DFT results

At the rev-vdW-DF2 level, the reaction Al(C2H5)F* → Al(C2H5)* + F* on Al-terminated D023-ZrAl3(110) shows a length of the breaking Al-F bond in the transition state of 3.49 Å, an imaginary frequency of the transition state (magnitude, rigid slab) of 59 cm^-1, a total net Bader charge of the adsorbed species in the TS geometry of -0.95 e and a ZPE difference between transition state and initial state of -0.02 eV.